Computed values

Compound & Space group & Functional & Result \\
\hline
Al6Ag6Y & Immm & r2SCAN & Y 4d orbital occupancy per atom 2.3; occupied Y 4d band center relative to the Fermi level -2.43 eV; Ag 4d orbital occupancy per atom 9.8; occupied Ag 4d band center relative to the Fermi level -5.79 eV; Al 3p orbital occupancy per atom 2.6; occupied Al 3p band center relative to the Fermi level -4.12 eV \\
MgNaBO3 & C2/c & r2SCAN & B 2p orbital occupancy per atom 1.1; centre of gravity of the occupied B 2p states with respect to the top of the valence band -4.84 eV; O 2p orbital occupancy per atom 5.2; centre of gravity of the occupied O 2p states with respect to the top of the valence band -3.11 eV \\
In2RuY6 & Pmm2 & r2SCAN & Y 4d orbital occupancy per atom 1.9; occupied Y 4d band center relative to the Fermi level -1.44 eV; Ru 4d orbital occupancy per atom 7.5; occupied Ru 4d band center relative to the Fermi level -2.01 eV; In 5s orbital occupancy per atom 1.2; occupied In 5s band center relative to the Fermi level -5.57 eV \\
AuTaTiC & R3m & r2SCAN & C 2p orbital occupancy per atom 3.3; occupied C 2p band center relative to the Fermi level -4.47 eV \\
RbLiRuCl6 & P312 & r²SCAN+rVV10 & Rb 4p orbital occupancy per atom 6.0; centre of gravity of the occupied Rb 4p states with respect to the top of the valence band -9.84 eV; Ru 4d orbital occupancy per atom 6.2; centre of gravity of the occupied Ru 4d states with respect to the top of the valence band -3.48 eV; Cl 3p orbital occupancy per atom 5.5; centre of gravity of the occupied Cl 3p states with respect to the top of the valence band -2.74 eV \\
AlGeSe & R-3m & r²SCAN+rVV10 & Al 3p orbital occupancy per atom 1.6; Ge 4s orbital occupancy per atom 1.2; centre of gravity of the occupied Ge 4s states with respect to the top of the valence band -8.99 eV; Ge 4p orbital occupancy per atom 2.9; centre of gravity of the occupied Ge 4p states with respect to the top of the valence band -3.22 eV; Se 4p orbital occupancy per atom 4.6 \\
LuRbF4 & Cmcm & r2SCAN & F 2p orbital occupancy per atom 5.6; centre of gravity of the occupied F 2p states with respect to the top of the valence band -2.07 eV \\
Rb2HPO4 & P2_1 & r2SCAN & O 2p orbital occupancy per atom 5.1; centre of gravity of the occupied O 2p states with respect to the top of the valence band -2.35 eV \\
Pd7Mg3P4 & C2/m & r2SCAN & Pd 4d orbital occupancy per atom 9.2; occupied Pd 4d band center relative to the Fermi level -3.80 eV; P 3p orbital occupancy per atom 3.9; occupied P 3p band center relative to the Fermi level -4.65 eV \\
PtIr2La6N & P2_1/c & r2SCAN & Pt 5d orbital occupancy per atom 8.9; occupied Pt 5d band center relative to the Fermi level -3.87 eV; N 2p orbital occupancy per atom 3.9; occupied N 2p band center relative to the Fermi level -2.91 eV \\
PdVTi & P4/nmm & r2SCAN & Ti 3d orbital occupancy per atom 2.8; occupied Ti 3d band center relative to the Fermi level -1.84 eV; V 3d orbital occupancy per atom 4.0; occupied V 3d band center relative to the Fermi level -1.43 eV; Pd 4d orbital occupancy per atom 9.2; occupied Pd 4d band center relative to the Fermi level -3.58 eV \\
C15H11NO2 & P2_1 & r²SCAN+rVV10 & N 2p orbital occupancy per atom 3.3; centre of gravity of the occupied N 2p states with respect to the top of the valence band -5.47 eV \\
PuPa3Li4Se8 & R-3m & r2SCAN & Se 4p orbital occupancy per atom 4.6; centre of gravity of the occupied Se 4p states with respect to the top of the valence band -3.74 eV \\
Zn4Cu5Ca2 & Fmmm & r2SCAN & Cu 3d orbital occupancy per atom 9.8; occupied Cu 3d band center relative to the Fermi level -3.10 eV; Zn 3d orbital occupancy per atom 10; occupied Zn 3d band center relative to the Fermi level -7.48 eV \\
PaPb2Rb3S6 & C2/m & r²SCAN+rVV10 & Pa 5f orbital occupancy per atom 1.6; centre of gravity of the occupied Pa 5f states with respect to the top of the valence band -1.16 eV; S 3p orbital occupancy per atom 4.7; centre of gravity of the occupied S 3p states with respect to the top of the valence band -1.69 eV \\
Ag2NiB2O6 & C2/m & r²SCAN+U & O 2p orbital occupancy per atom 4.9; centre of gravity of the occupied O 2p states with respect to the top of the valence band -3.52 eV \\